Compound & Case & Method & Remark & Result \\
\hline
indium gallium oxide (amorphous, 1 In per 2 Ga) & Ga atom (bonded to 4 O at 1.80 to 1.88 Å), defect-free, quenched sample 2 & r²SCAN & such values missed their lab check; a learned potential made the glass; the sign means little, as η is near 1 & C_Q(⁷¹Ga) -12.1 MHz; EFG asymmetry parameter η 0.91 \\
amorphous form of InGaZnO4 & Ga atom (bonded to 5 O at 1.85 to 2.07 Å), defect-free, quenched sample 2 & HSE06 on r2SCAN geometries & such values missed their lab check; a learned potential made the glass; the sign means little, as η is near 1 & C_Q(⁷¹Ga) -22.9 MHz \\